DFT results

| compound | space group | case | functional | remark | result |
|---|---|---|---|---|---|
| substitutional Zr on the W site next to S vacancy in freestanding 2H-WS2 monolayer | - | - | r2SCAN+rVV10 | not checked against measurements | binding energy (positive if they attract) (between neutral defects) 0.21 eV |
| PdSi | Pnma | Si on Pd's site paired with one Pd vacancy | r²SCAN | not checked against measurements | binding energy (positive if they attract) (Pd vacancy and Si on Pd's site) 0.19 eV |
| Ta_Mo–H_ad defect pair in a free-standing trigonal-prismatic (2H) MoS2 monolayer | - | - | rev-vdW-DF2 | the same atoms are lower as another defect; not checked against measurements | binding energy (positive if they attract) (between neutral defects) 1.46 eV |
| Nb on W's site beside N on Se's site in free-standing monolayer 2H-WSe2 | - | - | rev-vdW-DF2 | not checked against measurements | binding energy (positive if they attract) (between neutral defects) 0.25 eV |
| Cu2Al3 | P-3m1 | Al vacancy | RPBE | not checked against measurements; its lowest form is Cu vacancy plus Cu on Al's site | binding energy (positive if they attract) (Cu vacancy and Cu on Al's site) 0.14 eV |
| Mo_Se substitution with a neighbouring V_Se on the far side of free-standing 1L 2H-MoSe2 | - | - | r2SCAN+rVV10 | not checked against measurements | binding energy (positive if they attract) (between neutral defects) 0.46 eV |
| neighbouring pair of Se vacancies in one Se sublayer of free-standing monolayer 1T-PtSe2 | - | - | HSE06 | depends on the cell's size; not checked against measurements | binding energy (positive if they attract) (between neutral defects) -0.06 eV |
| vacancy of B beside an adatom of H in free-standing monolayer h-BN | - | - | r2SCAN+rVV10 | not checked against measurements | binding energy (positive if they attract) (between neutral defects) 5.02 eV |
| iridium monosilicide (IrSi) | Pnma, no. 62 | iridium–silicon divacancy | r²SCAN | not checked against measurements; the perfect crystal would probably distort at 0 K; the crystal distorts easily, so it may depend on the cell; may not be converged with the cell's size | binding energy (positive if they attract) (Si vacancy and Ir vacancy) 0.61 eV |